D022-TiGa3 in I4/mmm (+0.5% biaxial strain in the (001) plane) was studied in GGA-PBEsol, where its resistivity from phonons at 300 K (in the basal plane) equals 12.01 μΩ cm, its resistivity from phonons at 300 K (along c) equals 13.11 μΩ cm, its electron-phonon coupling constant λ equals 0.218 and its electrons' mean free path at 300 K equals 12.19 nm.